First-principles data

Q: What does r²SCAN give for a two-dimensional structure of MoTe2 (+1.6% biaxial strain in its plane)?
A: The work function Φ is 4.8 eV.

Task: estimate the GGA-PBEsol result for Ni2Co3GeSi4 [Amm2].
Answer: density of states within about 0.2 eV of the Fermi energy 0.668 states/eV per atom